We ran PBEsol on B₄NP₂As (R3m) and found that its lowest optical phonon at the zone centre (negative if imaginary) is 124.2 cm⁻¹.